DFT results

[ωB97X-D3(BJ)] gaseous GeF(OH)⁻, doublet, anion of: fluoro(hydroxo)germanium: harmonic frequency 1 of 6 (lowest to highest) = 179 cm^-1, harmonic frequency 2 of 6 (lowest to highest) = 233 cm^-1, harmonic frequency 3 of 6 (lowest to highest) = 492 cm^-1, harmonic frequency 4 of 6 (lowest to highest) = 566 cm^-1, harmonic frequency 5 of 6 (lowest to highest) = 849 cm^-1, harmonic frequency 6 of 6 (lowest to highest) = 3863 cm^-1
[ωB97X-D3(BJ)] gaseous VO2F, name: fluorodioxovanadium: harmonic frequency 1 of 6 (lowest to highest) = 118 cm^-1, harmonic frequency 2 of 6 (lowest to highest) = 250 cm^-1, harmonic frequency 3 of 6 (lowest to highest) = 384 cm^-1, harmonic frequency 4 of 6 (lowest to highest) = 743 cm^-1, harmonic frequency 5 of 6 (lowest to highest) = 1125 cm^-1, harmonic frequency 6 of 6 (lowest to highest) = 1137 cm^-1
[rev-vdW-DF2] clean Ru(0001), band of the symmetric C-H stretch of CH3 bonded to Si (one mode per cell) at the reacting site before the step Cl* + SiMe3* → SiMe3Cl (earlier: SiMe3Cl dissociates at its bond to Cl), supercell cross-section 1.0 nm² (remark: such values missed their lab check in r2SCAN+rVV10): harmonic frequency = 2912 cm^-1
[DFT-PBEsol] α-cristobalite SiO₂(101) surface with 4.9 single silanol groups per nm², band of the bend of SH bonded to Hf (mixed with the torsion of OH bonded to Si; one mode per cell) at the reacting site after the step O-HfCl3* + H2S → O-HfCl2(SH)* + HCl (earlier: HfCl4 binds at O-H and loses Cl as HCl), supercell cross-section 1.6 nm² (remark: such values missed their lab check in r2SCAN+rVV10; the product may have lower forms): harmonic frequency = 567 cm^-1
[ωB97X-D3(BJ)] gaseous AsS2⁺, singlet, rearranged, cation of: arsenic disulfide: harmonic frequency 1 of 3 (lowest to highest) = 388 cm^-1, harmonic frequency 2 of 3 (lowest to highest) = 407 cm^-1, harmonic frequency 3 of 3 (lowest to highest) = 611 cm^-1
[r2SCAN+rVV10] fluorinated wurtzite ZnO(10-10), with 11.9 F per nm², band of the antisymmetric Zn-F stretch of F bonded to two Zn (mixed with the skeletal bend at Zn bonded to two F and two O; skeletal bend at Zn bonded to four F and O; the higher in wavenumber of 2 such; 8 modes per cell), supercell cross-section 1.3 nm² (remark: such values missed their lab check in r2SCAN+rVV10): harmonic vibrational frequency (intensity-weighted average) = 418 cm^-1
[DFT-PBEsol] surface-hydroxylated α-Al₂O₃(0001) with bridge-bonded OH at an areal density of 15.3 nm⁻², band of the bend of OH bonded to two Al (the 2nd highest in wavenumber of 3 such; 2 modes per cell) at the reacting site before the step O-H* + SiMe3(NMe2) → O-SiMe3* + HNMe2, supercell cross-section 1.4 nm² (remark: such values missed their lab check in r2SCAN+rVV10; less sure, as it couples to atoms that were held): harmonic vibrational frequency (intensity-weighted average) = 778 cm^-1
[RPBE] 2H-WSe2 (space group P63/mmc), N on Se's site next to Ta on W's site, 2H polytype, at the measured lattice, charge -1, Cs symmetry, local vibrational mode: the highest of 4: harmonic vibrational frequency = 582 cm^-1